DFT results

Q: What does GGA-PBEsol give for Ti substituting for Sc at the coincidence interface of Al3Sc(111) with Ti-terminated TiN(111) (one solute atom per 0.87 nm², matched at 1:4 surface cells, rotated by 0°, TiN strained by -3.4% and -3.4%) (remark: the same calculation in r2SCAN missed its lab check; an idealized interface, with no sites tried inside the TiN; the conductor would break within itself first)?
A: The Rice-Wang change in the work of separation per solute atom (negative if embrittling) (solute on the TiN fracture surface) is 3.33 eV.